At the HSE06+SOC level, holes in Ba$_{2}$ZnTeO$_{6}$ in Fm$\bar{3}$m shows a highest power factor normalised by the relaxation time at 300 K of 31 ×10¹⁰ W/(m K² s), a highest power factor normalised by the relaxation time at 600 K of 53 ×10¹⁰ W/(m K² s) and a highest power factor normalised by the relaxation time at 900 K of 61 ×10¹⁰ W/(m K² s).
According to HSE06+SOC, conduction-band electrons in HfZr$_{3}$O$_{8}$ in I$\bar{4}$2m has a peak thermoelectric power factor per relaxation time at 300 K for a thermopower magnitude of 100 μV/K or more of 4.4 ×10¹⁰ W/(m K² s).
According to HSE06+SOC, electrons in elpasolite Cs2NaBiF6 in Fm-3m has a highest power factor normalised by the relaxation time at 300 K of 5.3 ×10¹⁰ W/(m K² s), a highest power factor normalised by the relaxation time at 600 K of 12 ×10¹⁰ W/(m K² s) and a highest power factor normalised by the relaxation time at 900 K of 14 ×10¹⁰ W/(m K² s).
According to r2SCAN+SOC, conduction-band electrons in YVO$_{2}$(SeO$_{3}$)$_{2}$ in Aem2 has a highest power factor normalised by the relaxation time at 300 K of 16 ×10¹⁰ W/(m K² s), a highest power factor normalised by the relaxation time at 600 K of 23 ×10¹⁰ W/(m K² s) and a highest power factor normalised by the relaxation time at 900 K of 27 ×10¹⁰ W/(m K² s).
At the HSE06+SOC level, conduction-band electrons in Ga$_{2}$AlSb$_{3}$ in I$\bar{4}$m2 shows a peak thermoelectric power factor per relaxation time at 900 K for a thermopower magnitude of 100 μV/K or more of 84 ×10¹⁰ W/(m K² s).
At the HSE06+SOC level, holes in Pb$_{3}$Zr$_{2}$TiO$_{9}$ in Cm shows a highest power factor normalised by the relaxation time at 300 K of 7.6 ×10¹⁰ W/(m K² s), a highest power factor normalised by the relaxation time at 600 K of 20 ×10¹⁰ W/(m K² s) and a highest power factor normalised by the relaxation time at 900 K of 40 ×10¹⁰ W/(m K² s).
At the HSE06+SOC level, conduction-band electrons in ZrGeTe$_{4}$ in Cmc2$_{1}$ shows a highest power factor normalised by the relaxation time at 300 K of 7.0 ×10¹⁰ W/(m K² s), a highest power factor normalised by the relaxation time at 600 K of 18 ×10¹⁰ W/(m K² s) and a highest power factor normalised by the relaxation time at 900 K of 27 ×10¹⁰ W/(m K² s).
At the HSE06+SOC level, holes in BeSnSb$_{2}$ in I$\bar{4}$2d shows a peak thermoelectric power factor per relaxation time at 600 K for a thermopower magnitude of 100 μV/K or more of 14 ×10¹⁰ W/(m K² s) and a peak thermoelectric power factor per relaxation time at 900 K for a thermopower magnitude of 100 μV/K or more of 29 ×10¹⁰ W/(m K² s).
According to HSE06+SOC, holes in GaNbO$_{4}$ in C2/m has a highest power factor normalised by the relaxation time at 300 K of 20 ×10¹⁰ W/(m K² s), a highest power factor normalised by the relaxation time at 600 K of 35 ×10¹⁰ W/(m K² s) and a highest power factor normalised by the relaxation time at 900 K of 43 ×10¹⁰ W/(m K² s).
According to HSE06+SOC, holes in YAsS in Pnma has a highest power factor normalised by the relaxation time at 300 K of 7.3 ×10¹⁰ W/(m K² s), a highest power factor normalised by the relaxation time at 600 K of 23 ×10¹⁰ W/(m K² s) and a highest power factor normalised by the relaxation time at 900 K of 63 ×10¹⁰ W/(m K² s).
At the r2SCAN+SOC level, holes in InP shows a highest power factor normalised by the relaxation time at 300 K of 14 ×10¹⁰ W/(m K² s), a highest power factor normalised by the relaxation time at 600 K of 41 ×10¹⁰ W/(m K² s) and a highest power factor normalised by the relaxation time at 900 K of 75 ×10¹⁰ W/(m K² s).
According to r2SCAN+SOC, holes in hexagonal Na$_{3}$Sb (remark: The undoped crystal's own electrons and holes change the coefficient by 10 μV/K or more up to 10¹⁸ per cm³ at 900 K, and the second set's often at heavier doping and lower temperature too. Those values hang on the gap, and on giving electrons and holes the same relaxation time. r2SCAN usually makes a gap too narrow. HSE06 gives these bands a gap of 0.85 eV) has a highest power factor normalised by the relaxation time at 300 K of 7.9 ×10¹⁰ W/(m K² s), a highest power factor normalised by the relaxation time at 600 K of 23 ×10¹⁰ W/(m K² s) and a highest power factor normalised by the relaxation time at 900 K of 39 ×10¹⁰ W/(m K² s).
According to r2SCAN+SOC, holes in Ba2LaBiO6 in C2/m has a highest power factor normalised by the relaxation time at 300 K of 21 ×10¹⁰ W/(m K² s), a highest power factor normalised by the relaxation time at 600 K of 31 ×10¹⁰ W/(m K² s) and a highest power factor normalised by the relaxation time at 900 K of 36 ×10¹⁰ W/(m K² s).
According to HSE06+SOC, holes in TlCu$_{3}$Se$_{2}$ in C2/m has a highest power factor normalised by the relaxation time at 300 K of 11 ×10¹⁰ W/(m K² s), a highest power factor normalised by the relaxation time at 600 K of 22 ×10¹⁰ W/(m K² s) and a highest power factor normalised by the relaxation time at 900 K of 33 ×10¹⁰ W/(m K² s).
According to r2SCAN+SOC, holes in Zn$_{5}$Se$_{4}$S in R3m has a highest power factor normalised by the relaxation time at 300 K of 4.2 ×10¹⁰ W/(m K² s), a highest power factor normalised by the relaxation time at 600 K of 17 ×10¹⁰ W/(m K² s) and a highest power factor normalised by the relaxation time at 900 K of 34 ×10¹⁰ W/(m K² s).
According to HSE06+SOC, conduction-band electrons in TaCoSi in Pnma has a highest power factor normalised by the relaxation time at 300 K of 1.1 ×10¹⁰ W/(m K² s), a highest power factor normalised by the relaxation time at 600 K of 2.3 ×10¹⁰ W/(m K² s) and a highest power factor normalised by the relaxation time at 900 K of 3.1 ×10¹⁰ W/(m K² s).